First-principles data

formula	case	method	remark	result
(Sb, N) co-doped anatase TiO2 (2 Sb_Ti + 2 N_O in 8 f.u.)	lowest-energy configuration found, zero stress, space group Pmm2, ideal anatase axes a ≤ b	r2SCAN+rVV10	not checked against measurements; functionals disagree on whether it's polar; includes local shifts around the defects	average Ti polar off-centering along a 0.000 Å; average Ti polar off-centering along b 0.000 Å; mean Ti polar displacement along the c axis 0.041 Å
perovskite-type SrTiO3 in which hafnium replaces 1 of the titanium atoms in 4 formula units	(110) layer biaxially strained by 0%, P1 space group, pseudocubic a axis no longer than b	DFT-LDA	not checked against measurements; for one orientation of the dopants; omits the quantum motion that keeps real SrTiO3 non-polar; includes local shifts around the defects	average Ti polar off-centering along a 0.032 Å; average Ti polar off-centering along b 0.037 Å; mean Ti polar displacement along the c axis 0.056 Å
perovskite BaTiO3 with 4 Zr for Ti in 8 formula units	one quasi-random cell, stress-free, space group Cc, pseudocubic axes a ≤ b ≤ c	r2SCAN+rVV10	not checked against measurements; includes local shifts around the defects	average Ti polar off-centering along a 0.077 Å; average Ti polar off-centering along b 0.091 Å; mean Ti polar displacement along the c axis 0.091 Å
rutile-type TiO2 with 2 substitutional Al on the Ti sublattice and 1 vacancy on the O sublattice per 16-formula-unit cell	min-energy config. found, (101) film, 50% of full strain to RuO2 lattice, SG P1, ideal rutile axes	r2SCAN+rVV10	not checked against measurements; the rutile cell can't hold a distortion that may lower it; for one orientation of the dopants; undoped rutile TiO2 comes out much too soft; includes local shifts around the defects	average Ti polar off-centering along a 0.034 Å; average Ti polar off-centering along b 0.033 Å; mean Ti polar displacement along the c axis 0.001 Å
(Y, Al) co-substituted perovskite CaTiO3 (4 Y on Ca sites and 4 Al on Ti sites per 8 formula units)	single stress-free SQS cell, P1, axes apc ≤ bpc ≤ cpc	DFT-LDA	not checked against measurements; the perovskite cell's tilts and polarity may come from its cation order; includes local shifts around the defects	average Ti polar off-centering along a 0.011 Å; average Ti polar off-centering along b 0.011 Å; mean Ti polar displacement along the c axis 0.017 Å
rutile-type TiO2 with 2 substitutional Sc on the Ti sublattice and 1 vacancy on the O sublattice per 8-formula-unit cell	lowest-energy configuration found, (101) film coherently strained to IrO2, space group P1, ideal rutile axes	DFT-LDA	not checked against measurements; undoped rutile TiO2 comes out much too soft; includes local shifts around the defects	average Ti polar off-centering along a 0.044 Å; average Ti polar off-centering along b 0.042 Å; mean Ti polar displacement along the c axis 0.000 Å; ionic polarisation using formal charges 6.0 μC/cm2
perovskite-type SrTiO3 in which barium replaces 1 of the strontium atoms in 4 formula units	stress-free, space group Pm, pseudocubic axes a ≤ b ≤ c	DFT (PBEsol)	not checked against measurements; a lower form of the perovskite cell exists; omits the quantum motion that keeps real SrTiO3 non-polar; includes local shifts around the defects	average Ti polar off-centering along a 0.043 Å; average Ti polar off-centering along b 0.071 Å; mean Ti polar displacement along the c axis 0.071 Å
periodic (100) heterostructure of rutile-structured TiO2 and ZrO2	cation planes per layer: 2/2, stress: zero, SG Pc, axes: ideal rutile	r2SCAN+rVV10	not checked against measurements; undoped rutile TiO2 comes out much too soft	average Ti polar off-centering along a 0.000 Å; average Ti polar off-centering along b 0.008 Å; mean Ti polar displacement along the c axis 0.223 Å
rutile-structured TiO2 with La-for-Ti and Cl-for-O substitutions (2 and 2, respectively, per 8-f.u. supercell)	most stable of the configurations tested, unstressed P1 structure, axes as in ideal rutile with a ≤ b	r2SCAN+rVV10	not checked against measurements; the rutile cell is probably only metastable; the rutile cell is partly reconstructed; undoped rutile TiO2 comes out much too soft; includes local shifts around the defects	average Ti polar off-centering along a 0.076 Å; average Ti polar off-centering along b 0.076 Å; mean Ti polar displacement along the c axis 0.096 Å; ionic polarisation using formal charges 17.4 μC/cm2
rutile TiO2 with 2 Ga for Ti and 1 Mo for Ti in 8 formula units	lowest arrangement found, stress-free, space group Imm2, the ideal rutile cell's axes a ≤ b	DFT-LDA	not checked against measurements; undoped rutile TiO2 comes out much too soft; includes local shifts around the defects	average Ti polar off-centering along a 0.028 Å; average Ti polar off-centering along b 0.028 Å; mean Ti polar displacement along the c axis 0.000 Å
rutile TiO2 with 2 Y for Ti and 1 O vacancy in 8 formula units	lowest arrangement found, (110) film at 0% biaxial strain, space group Imm2, the ideal rutile cell's axes a ≤ b	r2SCAN+rVV10	not checked against measurements; for one orientation of the dopants; undoped rutile TiO2 comes out much too soft; includes local shifts around the defects	average Ti polar off-centering along a 0.082 Å; average Ti polar off-centering along b 0.082 Å; mean Ti polar displacement along the c axis 0.000 Å; ionic polarisation using formal charges 10.5 μC/cm2
Y-doped CaTiO3 perovskite with 1 Y on Ti sites and 1 interstitial hydrogen per 8 f.u.	lowest-energy config. found, stress = 0, SG P1, pseudocubic a ≤ b ≤ c	DFT-LDA	not checked against measurements; includes local shifts around the defects	average Ti polar off-centering along a 0.011 Å; average Ti polar off-centering along b 0.007 Å; mean Ti polar displacement along the c axis 0.093 Å
Zr-substituted anatase TiO2 (1 Zr on Ti sites per 8 formula units)	(101) film at -2% biaxial strain, space group Cm, the ideal anatase cell's axes	DFT (PBEsol)	not checked against measurements; includes local shifts around the defects	average Ti polar off-centering along a 0.024 Å; average Ti polar off-centering along b 0.000 Å; mean Ti polar displacement along the c axis 0.001 Å
anatase TiO2 with 1 B for Ti and 1 Ta for Ti in 8 formula units	lowest arrangement found, stress-free, space group P1, the ideal anatase cell's axes a ≤ b	DFT (PBEsol)	not checked against measurements; includes local shifts around the defects	average Ti polar off-centering along a 0.014 Å; average Ti polar off-centering along b 0.023 Å; mean Ti polar displacement along the c axis 0.008 Å
perovskite BaTiO3 with 4 Sn for Ti in 8 formula units	one quasi-random cell, stress-free, space group Cc, pseudocubic axes a ≤ b ≤ c	DFT (PBEsol)	not checked against measurements; includes local shifts around the defects	average Ti polar off-centering along a 0.062 Å; average Ti polar off-centering along b 0.074 Å; mean Ti polar displacement along the c axis 0.074 Å
perovskite-type SrTiO3 in which barium replaces 4 of the strontium atoms in 8 formula units	one quasi-random cell, (111) film at +2% biaxial strain, space group Cc, pseudocubic axes a ≤ b ≤ c	r2SCAN+rVV10	not checked against measurements; for one orientation of the dopants; omits the quantum motion that keeps real SrTiO3 non-polar; includes local shifts around the defects	average Ti polar off-centering along a 0.117 Å; average Ti polar off-centering along b 0.107 Å; mean Ti polar displacement along the c axis 0.107 Å
anatase TiO2:Be,Sb (1 Be and 2 Sb at Ti sites, 8-formula-unit cell)	most favorable arrangement found, P1 symmetry, no external stress, a ≤ b in the ideal anatase frame	r2SCAN+rVV10	not checked against measurements; includes local shifts around the defects	average Ti polar off-centering along a 0.021 Å; average Ti polar off-centering along b 0.001 Å; mean Ti polar displacement along the c axis 0.047 Å; ionic polarisation using formal charges 15.4 μC/cm2
anatase TiO2:Al,P (1 Al and 1 P at Ti sites, 16-formula-unit cell)	most favorable arrangement found, P1 symmetry, no external stress, a ≤ b in the ideal anatase frame	DFT (PBEsol)	not checked against measurements; includes local shifts around the defects	average Ti polar off-centering along a 0.009 Å; average Ti polar off-centering along b 0.006 Å; mean Ti polar displacement along the c axis 0.006 Å
a (110) superlattice of perovskite SrTiO3 and BaZrO3	3 and 1 cation planes in turn, stress-free, space group Pmc21, pseudocubic axes a ≤ b	DFT (PBEsol)	not checked against measurements; its symmetry isn't settled; omits the quantum motion that keeps real SrTiO3 non-polar	average Ti polar off-centering along a 0.000 Å; average Ti polar off-centering along b 0.000 Å; mean Ti polar displacement along the c axis 0.167 Å
TiO2:La,H (rutile, 2 La_Ti + 2 H_i in 8 f.u.)	most stable of the configurations tested, unstressed P1 structure, axes as in ideal rutile with a ≤ b	DFT (PBEsol)	not checked against measurements; the rutile cell is probably only metastable; the rutile cell is partly reconstructed; functionals disagree on whether it's polar; undoped rutile TiO2 comes out much too soft; includes local shifts around the defects	average Ti polar off-centering along a 0.032 Å; average Ti polar off-centering along b 0.034 Å; mean Ti polar displacement along the c axis 0.082 Å
(Ca, Ta) co-doped rutile TiO2 with 1 Ca and 2 Ta on Ti sites in 16 formula units	most stable of the configurations tested, unstressed P1 structure, axes as in ideal rutile with a ≤ b	DFT-LDA	not checked against measurements; the rutile cell can't hold a distortion that may lower it; functionals disagree on how polar it is; undoped rutile TiO2 comes out much too soft; includes local shifts around the defects	average Ti polar off-centering along a 0.012 Å; average Ti polar off-centering along b 0.011 Å; mean Ti polar displacement along the c axis 0.021 Å
perovskite BaTiO3 with 2 Y for Ti and 1 O vacancy in 8 formula units	lowest arrangement found, stress-free, space group P1, pseudocubic axes a ≤ b ≤ c	r2SCAN+rVV10	not checked against measurements; includes local shifts around the defects	average Ti polar off-centering along a 0.124 Å; average Ti polar off-centering along b 0.124 Å; mean Ti polar displacement along the c axis 0.058 Å; ionic polarisation using formal charges 18.1 μC/cm2
TiO2:Al,H (rutile, 1 Al_Ti + 1 H_i in 8 f.u.)	lowest-energy configuration found, (101) film coherently strained to MoO2, space group P1, ideal rutile axes	DFT-LDA	not checked against measurements; for one orientation of the dopants; undoped rutile TiO2 comes out much too soft; includes local shifts around the defects	average Ti polar off-centering along a 0.001 Å; average Ti polar off-centering along b 0.106 Å; mean Ti polar displacement along the c axis 0.052 Å
SrTiO3 (perovskite)	(111) film clamped to the lattice of BaSnO3, space group Cc, pseudocubic axes a ≤ b ≤ c	r2SCAN+rVV10	not checked against measurements; omits the quantum motion that keeps real SrTiO3 non-polar	average Ti polar off-centering along a 0.171 Å; average Ti polar off-centering along b 0.139 Å; mean Ti polar displacement along the c axis 0.138 Å